{"compound": "BaPbZn2O2S2", "space_group": "P3m1", "method": "B3LYP", "calculated VBM–CBM gap [eV]": 3.54}
{"compound": "ordered VMo0.5W0.5S4", "space_group": "Pmm2", "method": "rVV10", "E_f [eV per atom]": -0.94}
{"compound": "RuCoAl2", "space_group": "P4/mmm", "method": "RPA@PBEsol", "remark": "doubtful: it includes the strain energy of another functional's geometry", "E_f [eV per atom]": -0.58}
{"compound": "ordered Cd0.5Zn0.5Pd", "space_group": "Fm-3m", "method": "DFT-r2SCAN", "E_f [eV per atom]": -0.47}